formula	system	theory	remark	Bader charge on the attacked As atom [e]	leaving Se Bader charge [e]	Bader charge on the Cl atom of the molecule [e]	net atomic charge of the transferred H from Bader analysis [e]
As2Se3 in the amorphous state	reaction As-Se + HCl → As-Cl + H-Se of one molecule with one As-Se bond, at one 2.43 Å bond picked for a low transition state and for a low product, with the attacked As bonded to 3 Se, and the leaving Se to 2 As at an angle of 88° to the bond, in the product	r2SCAN+rVV10	a learned potential made the glass	0.77	-0.13	-0.52	0.00